DFT results

[r2SCAN+rVV10] gold(III) oxide (110) with a barium tungstate (001) overlayer: shortest nearest-neighbour distance across the interface = 1.97 angstrom, interfacial dipole energy = -0.82 eV